Calculated properties

- gaseous Ir(allyl)2, name: bis(allyl)iridium: G0W0@ωB97X-D3(BJ)//ωB97X-D3(BJ) (remark: not checked against measurements) BE of occupied level 19 (levels counted from the highest, degeneracies grouped) 24.9 eV, BE of occupied level 20 (levels counted from the highest, degeneracies grouped) 25.5 eV
- otherwise H-covered 4H-SiC(000-1), reaction Si2H6(g) → SiH3* + SiH3* (dissociative adsorption) at two neighbouring top atoms (bare C and bare C), 0.98 nm² cell: RPBE//r2SCAN+rVV10 (remark: not checked against measurements) adsorption energy before reaction (negative if bound) 0.28 eV, reaction energy ΔE, separated reactants → product -3.21 eV